Calculated properties

According to binary-encounter-Bethe (BEB) theory on Hartree-Fock orbitals with an ωB97M-V threshold, gaseous InH2(OMe) (name: dihydrido(methoxo)indium) (remark: not checked against measurements) has a total electron-impact ionization cross section at 70 eV of 9.58 Å², a total electron-impact ionization cross section at 100 eV of 9.48 Å², a total electron-impact ionization cross section at 200 eV of 7.84 Å², a total electron-impact ionization cross section at 500 eV of 4.81 Å² and a total electron-impact ionization cross section at 1000 eV of 2.99 Å².

At the binary-encounter-Bethe (BEB) theory on Hartree-Fock orbitals with an ωB97M-V threshold level, gaseous ZnMe(OMe) (name: methoxo(methyl)zinc) (remark: not checked against measurements) shows a total electron-impact ionization cross section at 70 eV of 10.1 Å², a total electron-impact ionization cross section at 100 eV of 10.1 Å², a total electron-impact ionization cross section at 200 eV of 8.55 Å², a total electron-impact ionization cross section at 500 eV of 5.40 Å² and a total electron-impact ionization cross section at 1000 eV of 3.41 Å².

According to binary-encounter-Bethe (BEB) theory on Hartree-Fock orbitals with an ωB97M-V threshold, gaseous La(SiH3)3 (name: tris(silyl)lanthanum) (remark: not checked against measurements; Hartree-Fock's electronic state may differ from DFT's) has a total electron-impact ionization cross section at 70 eV of 20.0 Å², a total electron-impact ionization cross section at 100 eV of 18.3 Å², a total electron-impact ionization cross section at 200 eV of 13.3 Å², a total electron-impact ionization cross section at 500 eV of 7.32 Å² and a total electron-impact ionization cross section at 1000 eV of 4.32 Å².

At the binary-encounter-Bethe (BEB) theory on Hartree-Fock orbitals with an ωB97M-V threshold level, gaseous IrHCl (name: chlorohydridoiridium) (remark: not checked against measurements; Hartree-Fock's electronic state may differ from DFT's) shows a total electron-impact ionization cross section at 70 eV of 9.84 Å², a total electron-impact ionization cross section at 100 eV of 9.51 Å², a total electron-impact ionization cross section at 200 eV of 7.53 Å², a total electron-impact ionization cross section at 500 eV of 4.43 Å² and a total electron-impact ionization cross section at 1000 eV of 2.68 Å².